Computed values

| Compound | Space group | Method | Result |
|---|---|---|---|
| Rh3CuZn4 | Cmcm | PET-OMat-S (machine-learned potential) | lowest optical phonon at the zone centre (negative if imaginary) 62.67 cm⁻¹ |
| Pt5PbGe | P4/mmm | DFT-LDA | elastic constant C33 300.6 GPa; elastic constant C44 67.23 GPa; Poisson's ratio (Hill average) 0.364; longitudinal speed of sound in a polycrystal 4.144 km/s; transverse speed of sound in a polycrystal 1.919 km/s; elastic Debye temperature 253.2 K |